DFT results

1. In3BN4 in Pm: r2SCAN m_e* 0.09 m₀